First-principles data

MgAl2GeN4 (I-42m), N monovacancy / the study of a defect in HSE06 (with r²SCAN's lattice and size correction) / HSE06 defect acceptor level above the VBM: 4.05 eV / energy distance from the anion vacancy's deepest charge transition level to the closer band edge with the HSE06 hybrid functional: 1.12 eV / donor level below the CBM (HSE06): 1.12 eV
Dy3GaO6 (Cmc2_1), F on the O site / the study of a defect in HSE06 (with r²SCAN's lattice and size correction) (remark: 4f levels left out) / HSE06 defect acceptor level above the VBM: 4.27 eV / min(ET − EV, EC − ET) for the deepest defect level in HSE06: 1.12 eV / dopant donor level below the CBM (HSE06): 1.12 eV
LiNd5S8 (I-4), interstitial H atom / the study of a defect in HSE06 (with r²SCAN's lattice and size correction) (remark: 4f levels left out) / HSE06 defect acceptor level above the VBM: 2.13 eV / min(ET − EV, EC − ET) for the deepest defect level in HSE06: 0.59 eV / interstitial H donor level below the CBM (HSE06): 0.59 eV / H⁺ interstitial formation energy at the valence band edge with respect to gas-phase H2 (HSE06 hybrid functional): -0.40 eV
Na2ScIO6 (R-3), F on the O site / the study of a defect in HSE06 (on r²SCAN's structures) / HSE06 defect acceptor level above the VBM: 2.75 eV / min(ET − EV, EC − ET) for the deepest defect level in HSE06: 1.54 eV / dopant donor level below the CBM (HSE06): 1.54 eV
rutile GeO2 (P42/mnm), Mn on Ge's site / the study of a defect in HSE06 (with r²SCAN's lattice and size correction) / HSE06 defect acceptor level above the VBM: 2.53 eV / min(ET − EV, EC − ET) for the deepest defect level in HSE06: 1.22 eV
Te7O6F30 (P-1), I on the Te site / the study of a defect in HSE06 (with r²SCAN+rVV10's lattice and size correction) / HSE06 defect acceptor level above the VBM: 3.48 eV / min(ET − EV, EC − ET) for the deepest defect level in HSE06: 2.15 eV / dopant donor level below the CBM (HSE06): 2.15 eV
CaLu2O4 (Pnma), La on the Ca site / the study of a defect in HSE06 (in r²SCAN's lattice) / HSE06 defect acceptor level above the VBM: 5.18 eV / min(ET − EV, EC − ET) for the deepest defect level in HSE06: 0.40 eV / HSE06 depth of the La donor level below the CBM: 0.40 eV
HfMo2O8 (P-31c), Tc on Mo's site / the study of a defect in HSE06 (with r²SCAN+rVV10's lattice and size correction) / HSE06 defect acceptor level above the VBM: 4.15 eV / min(ET − EV, EC − ET) for the deepest defect level in HSE06: 1.71 eV / dopant donor level below the CBM (HSE06): 1.71 eV
ZnBe2S3 (Fdd2), F on the S site / the study of a defect in HSE06 (with r²SCAN's lattice and size correction) / HSE06 defect acceptor level above the VBM: 2.77 eV / min(ET − EV, EC − ET) for the deepest defect level in HSE06: 1.32 eV / HSE06 depth of the F donor level below the CBM: 1.32 eV
CuTe2I (P2_1/c), I monovacancy / the study of a defect in HSE06 (with r²SCAN+rVV10's lattice and size correction) / HSE06 defect acceptor level above the VBM: 1.26 eV / HSE06 energy separation between the deepest iodine vacancy level and the nearer band edge: 0.44 eV / donor level below the CBM (HSE06): 0.44 eV
AlGeTe (R-3m), Mg on the Al site / the study of a defect in HSE06 (with r²SCAN+rVV10's lattice and size correction) / HSE06 defect acceptor level above the VBM: 0.08 eV / min(ET − EV, EC − ET) for the deepest defect level in HSE06: 0.08 eV
Se2O5 (P2_1/c), F on the O site / the study of a defect in HSE06 (with r²SCAN+rVV10's lattice and size correction) / HSE06 defect acceptor level above the VBM: 1.93 eV / min(ET − EV, EC − ET) for the deepest defect level in HSE06: 1.93 eV / dopant donor level below the CBM (HSE06): 2.90 eV